Computed values

- HfW2O6 (space group C2): LDA (remark: doubtful: it includes the strain energy of another functional's geometry) energy of formation -2.4 eV/atom
- CdHgSe2 (space group P-4m2), (001) biaxial strain, ε = +0.5%: PBEsol lattice constant a 4.354 Å, lattice constant c 6.054 Å, density 6.813 g/cm³, mean distance to the nearest neighbour 2.647 Å, shortest distance from Cd to its first shell of neighbours 2.642 Å, longest distance from Cd to its first shell of neighbours 2.642 Å
- MgZn3O4 (space group P3m1), (0001) biaxial strain, ε = +1%: PBEsol+D3 volume 12 Å³/atom
- CdMnCl4, 2D sheet: PBE (remark: doubtful) mean electron mass 1.81 m_e
- Co5Ag2Cu (space group P3m1): PBEsol density of states within about 0.2 eV of the Fermi level 0.817 states/eV per atom, spin polarisation near the Fermi level -59.17 %, largest spin moment on one atom 1.678 μB
- Ag2InGaTe4 (space group Fmm2), +1.2% uniaxial strain along [010]: LDA lattice constant a 8.775 Å, lattice constant b 8.910 Å, lattice constant c 12.52 Å, density 6.178 g/cm³, mean distance to the nearest neighbour 2.671 Å, shortest distance from In to its first shell of neighbours 2.811 Å
- TiTa2Nb3N6 (space group P3m1), (0001)-plane biaxial strain: +1.6%, cell clamped out of plane: rev-vdW-DF2 density of states within about 0.4 eV of the Fermi level 0.319 states/eV per atom
- Cd3ZnSe4 (space group Pm): LDA mean electron mass 0.05 m_e
- NbNBr (space group Cmmm): PBE density of states within about 0.2 eV of the Fermi level 0.499 states/eV per atom
- Sr3ZrHf2O9 (space group P4/mmm): r2SCAN calculated smallest direct gap 4.376 eV
- InGa4Al3N8 (space group Cm), ε = +3% along [001], all other strain components zero: r2SCAN (remark: doubtful) hole mass (harmonic mean over directions) 0.672 m_e
- ZrTaC2 (space group Pmm2): PBE density 9.774 g/cm³, mean distance to the nearest neighbour 2.281 Å, lattice constant a 2.895 Å, lattice constant b 3.151 Å, lattice constant c 5.516 Å, mean distance from the C site to its 12 nearest neighbours 2.670 Å
- HfSn3O8 (space group P2): PBE density 7.396 g/cm³, mean distance to the nearest neighbour 2.059 Å, lattice constant a 4.845 Å, lattice constant b 5.807 Å, lattice constant c 5.287 Å, β of the conventional cell 90.65 °
- Co3Al (space group Immm): BLYP net moment 1.1 μB/atom
- Mo2IrCu (space group Pmm2), at 8 GPa: PBEsol density of states at the Fermi level 0.671 states/eV per atom, mean Fermi velocity 4.076 10⁵ m/s
- VGe3 (space group Pm-3n): PBE density of states within about 0.2 eV of the Fermi level 0.566 states/eV per atom, spin polarisation near the Fermi level -34.66 %, largest spin moment on one atom 1.453 μB